Calculated properties

| Compound | Method | Shortest distance across [Å] | Interface dipole [eV] |
|---|---|---|---|
| PdSe (110) (P4_2/mbc) with a Ca2GeO4 (100) (Pnma) overlayer | r2SCAN+rVV10 | 2.98 | -0.55 |